First-principles data

TM predicts that orthorhombic Ti$_3$ZrSi$_2$ (Fmm2) (remark: doubtful: it includes the strain energy of another functional's geometry) has an enthalpy of mixing ΔH$_{mix}$ from the I4/mcm end members Zr$_2$Si and Ti$_2$Si of 36.28 meV/atom.